Computed values

crystal	space group	case	method	result	measured
Hf4Mo3	R-3m	on the lattice of Nb4Mo3	r²SCAN	c33 257.1 GPa; c44 55.42 GPa; VRH Poisson's ratio 0.394; polycrystalline longitudinal elastic wave velocity vl 4.497 km s⁻¹; transverse elastic wave velocity in the polycrystal 1.880 km s⁻¹; θD from the mean sound velocity 247.2 K	-
ZrTeSe	P-3m1	lattice parameters set to PdTeSe values	rVV10	c33 164.8 GPa; c44 68.58 GPa; VRH Poisson's ratio 0.376	-
IrRu₄Ag	P3m1	lattice parameters set to IrCo₄Ag values	GGA-PBEsol	c33 917.0 GPa; c44 155.0 GPa; VRH Poisson's ratio 0.320; polycrystalline longitudinal elastic wave velocity vl 7.210 km s⁻¹; transverse elastic wave velocity in the polycrystal 3.709 km s⁻¹; θD from the mean sound velocity 535.8 K	-
CsAuO	I4/mmm	-	CAM-B3LYP	c33 41.42 GPa; c44 5.94 GPa; VRH Poisson's ratio 0.334; polycrystalline longitudinal elastic wave velocity vl 2.344 km s⁻¹; transverse elastic wave velocity in the polycrystal 1.171 km s⁻¹; θD from the mean sound velocity 128.4 K	-
Pd5Ag2Se	I4mm	on the lattice of Pd5Ag2Te	GGA-PBEsol	c33 178.1 GPa; c44 34.18 GPa; VRH Poisson's ratio 0.414	-
Pd₅AuBi	P4/mmm	-	GGA-PBEsol	c33 193.1 GPa; c44 54.81 GPa; VRH Poisson's ratio 0.376; polycrystalline longitudinal elastic wave velocity vl 4.033 km s⁻¹; transverse elastic wave velocity in the polycrystal 1.801 km s⁻¹; θD from the mean sound velocity 234.2 K	-
Co₄Al₃Si	R3	-	GGA-PBEsol	c33 339.0 GPa; c44 96.63 GPa; VRH Poisson's ratio 0.287; polycrystalline longitudinal elastic wave velocity vl 7.136 km s⁻¹; transverse elastic wave velocity in the polycrystal 3.899 km s⁻¹; θD from the mean sound velocity 575.1 K	-
ST12 Si	-	-	GGA-PBEsol	c33 112.6 GPa; c44 62.64 GPa; VRH Poisson's ratio 0.189; HV (empirical estimate) 9.087 GPa; polycrystalline longitudinal elastic wave velocity vl 7.756 km s⁻¹; transverse elastic wave velocity in the polycrystal 4.804 km s⁻¹	Si (Fd-3m): Poisson's ratio = 0.23 (polycrystal), microindentation hardness = 1150 kgf/mm², or 11.28 GPa, longitudinal speed of sound = 8.47 km/s, transverse speed of sound = 5.35 km/s (298 K, isotropic average from elastic moduli)